Crystal; Symmetry; Method; Volume per atom [A^3/atom]
(NO2)7Sb8(PO2)F48; #71; optB86b-vdW; 13.8
Ag8In8OTe7Se8; #5; HSEsol; 28.5